{"compound": "MgBi2F12", "space_group": "P-1", "system": "ultrathin sheet, 2 layers", "method": "HSE12s", "ionisation energy [eV]": 12.85}
{"compound": "BeCu2GeS4", "space_group": "C2", "method": "r²SCAN", "a-axis length [angstrom]": 7.368, "lattice parameter b [angstrom]": 10.10, "lattice parameter c [angstrom]": 5.210, "density [g cm⁻³]": 4.084, "average distance from each atom to its closest neighbor [angstrom]": 2.176, "mean nearest-neighbour (NN) distance of germanium for a coordination number of 4 [angstrom]": 2.249}
{"compound": "Ti4NO(110) surface", "space_group": "I4_1md", "system": "12.3 Å film", "method": "HISS", "computed band gap [eV]": 0.00}
{"compound": "Pd2Si", "space_group": "P-62m", "system": "Mn substituting for Si (site 1 of 2), 11.1% Mn", "method": "r²SCAN", "average DOS within approximately ±0.4 eV of the Fermi level [states/eV per atom]": 0.278, "degree of spin polarisation around E_F [%]": 4.17, "total magnetization of the cell [μB]": 4.714, "largest local spin magnetic moment μ_spin [μB]": 4.225}
{"compound": "Y3C", "space_group": "R-3m", "method": "GGA-PBEsol", "volume per atom [Å3/atom]": 24.6}
{"compound": "CrNiF6", "space_group": "R-3", "method": "HSE", "computed energy gap between occupied and unoccupied states [eV]": 2.697, "largest local spin magnetic moment μ_spin [μB]": 1.817}
{"compound": "Co8PdS8", "space_group": "I4/mmm", "system": "substitutional Zn on the Co site (ZnCo), 1 in 16", "method": "GGA-PBEsol", "energy of substitution [eV]": 1.39}
{"compound": "Sc6PtSe2(10-10) surface", "space_group": "P-62m", "system": "19.4 Å film", "method": "HSE", "remark": "doubtful: it includes the strain energy of another functional's geometry", "specific surface energy [J/m²]": 0.65}
{"compound": "Hf4Mn", "space_group": "I4/m", "system": "neutral Hf-on-Mn antisite, 25-atom cell, Hf-rich", "method": "WC", "remark": "doubtful: it includes the strain energy of another functional's geometry", "formation enthalpy [eV]": 1.11}
{"compound": "CsAgCdTe2(100) surface", "space_group": "I-4m2", "system": "9.1 Å film", "method": "HSE", "computed band gap [eV]": 1.92}
{"compound": "TiNbRu2(110) surface", "space_group": "P4/mmm", "system": "8.6 Å film", "method": "PET-OMAD-S (machine-learned potential)", "specific surface energy [J/m²]": 2.34}
{"compound": "MgZr2In(100) surface", "space_group": "I4/mmm", "system": "10.9 Å film", "method": "r²SCAN-L", "average DOS within approximately ±0.2 eV of the Fermi level [states/eV per atom]": 1.160}
{"compound": "yttrium oxyorthogermanate", "space_group": "C2/c", "method": "BEEF-vdW", "remark": "doubtful: it includes the strain energy of another functional's geometry", "formation energy [eV/atom]": -3.00}
{"compound": "UO2Br", "space_group": "Cmcm", "system": "ultrathin sheet, 2 layers", "method": "LDA+U+SOC", "remark": "doubtful: differences from other cells or methods may come from unequal k-meshes, smearings or other settings", "largest local spin magnetic moment μ_spin [μB]": 0.422, "max. abs. orbital moment on a single atom [μB]": 1.216}
{"compound": "Pd4Au4Bi", "system": "slab cut parallel to the (100) plane, about 9 Å thick (on the ordered crystal's own axes), with Li for the outermost Au", "method": "HSE", "workfunction [eV]": 3.94}
{"compound": "palladium(II) selenide", "space_group": "P4_2/m", "system": "substitutional C on the Se site (CSe), 1 in 16", "method": "r²SCAN", "a-axis length [angstrom]": 6.726, "lattice parameter c [angstrom]": 6.956, "avg. dopant–NN distance (4 neighbors) [angstrom]": 1.995, "relative change in volume per atom [%]": -1.925}